DFT results

At the HSE06 hybrid DFT level, the V_O+H complex in a-InGaO with In:Ga = 1:2 (24 sites able to capture electrons sampled, EF − E_CBM = 0) (remark: a learned potential made the glass; not checked against measurements) shows a fraction of sites with stable charge state +1 of 100 %.

At the DD-PBE0 level, H_i defect in amorphous In-Ga-Zn oxide, cation ratio In:Ga:Zn = 3:1:2 (28 sites able to capture electrons sampled, EF − E_CBM = 0) (remark: a learned potential made the glass) shows a fraction of sites with stable charge state +1 of 100 %.

According to DD-PBE0, H_i defect in amorphous In-Ga-Zn oxide, cation ratio In:Ga:Zn = 2:3:1 (32 sites able to capture electrons sampled, EF − E_CBM = 0) (remark: a learned potential made the glass) has a fraction of sites with stable charge state +1 of 72 % and a fraction of sites with stable charge state -1 of 28 %.

At the HSE06 hybrid DFT level, a-In-Ga-O (In:Ga = 2:1) containing an H_i defect (32 sites able to capture electrons sampled, EF − E_CBM = 0) (remark: a learned potential made the glass) shows a fraction of sites with stable charge state +1 of 100 %.

According to DD-PBE0, the V_O+H complex in a-InGaO with In:Ga = 1:1 (24 sites able to capture electrons sampled, EF − E_CBM = 0) (remark: a learned potential made the glass; not checked against measurements) has a fraction of sites with stable charge state +1 of 88 % and a fraction of sites with stable charge state -1 of 12 %.

At the r2SCAN meta-GGA level, one H substituting for O in amorphous In-Ga-Zn oxide (In:Ga:Zn = 2:1:1) (24 sites able to capture electrons sampled, EF − E_CBM = 0) (remark: a learned potential made the glass; not checked against measurements) shows a fraction of sites with stable charge state +1 of 100 %.

According to DD-PBE0, a-In-Zn-O (In:Zn = 2:1) containing an H_i defect (32 sites able to capture electrons sampled, EF − E_CBM = 0) (remark: a learned potential made the glass) has a fraction of sites with stable charge state +1 of 100 %.

According to r2SCAN meta-GGA, an O vacancy holding one H in amorphous InGaZnO4 (47 sampled sites that can trap electrons, Fermi level at the conduction band minimum) (remark: a learned potential made the glass; not checked against measurements) has a fraction of sites with stable charge state +1 of 100 %.

According to HSE06 (relaxed in HSE06), a-Ga-Zn-O (Ga:Zn = 1:1) containing an H_i defect (31 sites able to capture electrons sampled, EF − E_CBM = 0) (remark: a learned potential made the glass) has a fraction of sites with stable charge state +1 of 94 % and a fraction of sites with stable charge state -1 of 6 %.

At the HISS level, one H substituting for O in amorphous In-Ga-Zn oxide (In:Ga:Zn = 1:2:1) (24 sites able to capture electrons sampled, EF − E_CBM = 0) (remark: a learned potential made the glass; not checked against measurements) shows a fraction of sites with stable charge state +1 of 83 % and a fraction of sites with stable charge state -1 of 17 %.

According to r2SCAN meta-GGA, interstitial H in amorphous In-Ga-Zn oxide (In:Ga:Zn = 1:3:2) (32 sampled sites that can trap electrons, Fermi level at the conduction band minimum) (remark: a learned potential made the glass) has a fraction of sites with stable charge state +1 of 100 %.

According to HISS, one H substituting for O in amorphous In-Ga-Zn oxide (In:Ga:Zn = 1:1:2) (24 sites able to capture electrons sampled, EF − E_CBM = 0) (remark: a learned potential made the glass; not checked against measurements) has a fraction of sites with stable charge state +1 of 79 % and a fraction of sites with stable charge state -1 of 21 %.